Simulation summary

Compound & Space group & System & Method & Remark & Result \\
\hline
clean Cu(111) & - & Sb atom (bonded to 3 C, and to 3 Cu of the surface) of intact adsorbed SbMe3, adsorbate coverage of 1.14 per nm² & RPBE ΔSCF on r2SCAN+rVV10 geometries & its lab check passed, but had no case like this; its calibration, in a metal, may not carry over & core-level Sb 3d5/2 binding energy (from the Fermi level, calibrated to one measured line) 529.06 eV \\
platinum (Pt) & Fm$\bar{3}$m & suspended (111)-oriented film, 1.36 nm in thickness,, 6 ML, T = 300 K, I ∥ [10$\bar{1}$] & DFT-PBEsol & not checked against measurements & ballistic conductance per width 31.9 G₀/nm; ballistic conductance per cross-sectional area 1.82 ×10¹⁵ S/m²; ratio to the bulk's ballistic conductance per area 0.853; ratio to the bulk's conductivity (at the same constant relaxation time) 0.729 \\
tetragonal P42/nmc HfO$_{2}$ with N occupying 3.12% of anion sites and compensating V_O on 1.56% of O sites & - & Hf$_{32}$O$_{61}$N$_{2}$ cell, energetically most favorable orientation of this phase when held to the polar phase's (111) plane at +2% equibiaxial strain & r2SCAN+rVV10 & the tetragonal cell is distorted, and is tetragonal only on average & effective coordination number of Hf 6.6; mean bond length of Hf 2.136 Å; effective coordination number of O 3.4; mean bond length of O 2.137 Å; effective coordination number of N 3.8; mean bond length of N 2.153 Å \\
a-HfO$_{2}$/a-In$_{3}$GaZn$_{2}$O$_{8}$ stack & - & O atom (bonded to 1 Ga at 1.85 Å and 2 Hf at 2.00 to 2.15 Å; 0.4 Å into the amorphous HfO2 from the interface) in a stack & DFT-HSE06 & one small model of the interface & intrinsic-atomic-orbital (IAO) charge of O (ground state) -0.76 e \\
Ir & Fm-3m & I migration by the interstitial mechanism, on the way I takes a site of Ir and pushes that atom out, under 1 bar of I2, as if the solution stayed dilute and no compound formed & RPBE + harmonic transition-state theory on rescaled r2SCAN geometries and vibrations & not checked against measurements; the small cell strains the interstitial, raising its energy; the small cell strains the saddle, raising its energy & log10 of the permeability in atoms/(m s) (100 °C) -169.0; log10 of the permeability in atoms/(m s) (400 °C) -85.9; log10 of the permeability in atoms/(m s) (800 °C) -47.3 \\
amorphous oxide with a metal composition of In:Ga:Zn = 4:2:3 & - & O atom (bonded to 1 In and 2 Ga; 3.86 Å from the defect) at interstitial H (charge +1; as a hydroxyl; nearest metals In at 2.6 Å, In at 2.7 Å, Zn at 2.9 Å, In at 3.2 Å and In at 3.3 Å) & DFT-r2SCAN & not checked against measurements; a learned potential made the glass; without the cell's charged background, about 0.2 eV higher per unit of positive charge; with the core hole its sign may differ & initial-state O 1s binding-energy shift (relative to its element's mean in the defect-free film) 0.85 eV; initial-state O 1s binding-energy shift (relative to the same atom without the defect) 0.05 eV \\
the gas-phase reaction MgI2 → MgI + I & - & - & PBE0-D3(BJ) & not checked against measurements & bond dissociation enthalpy at 298 K 316.7 kJ/mol; reaction entropy at 298 K and 1 bar 128 J/(mol K) \\
α-quartz SiO2 & P3221 & As on Si's site next to a vacancy of O, charge -1 & DFT-r2SCAN & - & Bader charge of O (one atom 2.0 Å from the defect's centre) -1.42 e; Bader charge of Si (one atom 2.1 Å from the defect's centre) 2.18 e; Bader charge of O (one atom 2.1 Å from the defect's centre) -1.42 e; Bader charge of O (one atom 2.6 Å from the defect's centre) -1.49 e; Bader charge of O (one atom 2.9 Å from the defect's centre) -1.62 e; Bader charge of O (one atom 3.2 Å from the defect's centre) -1.63 e \\
substitutional Ni on the Mo site in freestanding 2H-MoSe$_{2}$ monolayer & - & - & DFT-HSE06 & such values missed their lab check & transition level above valence band (+1/0) 0.29 eV; transition level below conduction band (+1/0) 1.69 eV; transition level relative to the vacuum level (+1/0) -5.44 eV; transition level above valence band (0/-1) 1.21 eV; transition level below conduction band (0/-1) 0.77 eV; transition level relative to the vacuum level (0/-1) -4.51 eV \\
aqueous cleavage of the Ti-N bond of Ti(NH2)3-NHTi(NH2)3 (a cluster model of a nitrogen-rich nitride of Ti) by HF2⁻ & - & plus 3 explicit H2O, etchant conc. 1 M, route beginning with attachment of the incoming group to the metal & LC-ωPBE-D3(BJ)/SMD//B3LYP-D4 & this method missed its lab check; the change with temperature is unreliable; the metal has fewer neighbors than in many solids, so may react far more easily than its film; the metal may hold too few waters; ωB97M-V's barriers on metals are below measured ones; forms with a further bridge, which can be much lower, were left out & log10 of the Eyring rate per bond in s⁻¹ (80 °C, 1 mol/L of etchant) 4.9 \\
clean (001) face of TiSi$_{2}$ in the C54 structure & - & surface Ti atom (bonded to 8 Si, and to N of the adsorbate; 0.1 Å below the adsorbate-free surface's top heavy atom) beside adsorbed atomic N, adsorbate coverage of 0.64 per nm² & RPBE ΔSCF on r2SCAN+rVV10 geometries & its lab check passed, but had no case like this; the thin slab distorts; the surface is metastable, as it has a lower form & core-level Ti 2p3/2 binding-energy shift (relative to the substrate's own line) 0.49 eV \\
amorphous oxide with a metal composition of In:Ga:Zn = 2:1:1 & - & O atom (bonded to 2 In and 1 Ga; 3.24 Å from the defect) at interstitial H (charge -1; as H on metal; nearest metals Ga at 1.6 Å, Zn at 2.4 Å, In at 2.7 Å, In at 3.3 Å and In at 3.3 Å) & DFT-r2SCAN & such values missed their lab check; a learned potential made the glass; usually not the lowest form at this charge & quadrupole coupling C_Q of ¹⁷O 4.89 MHz; field-gradient asymmetry η 0.34 \\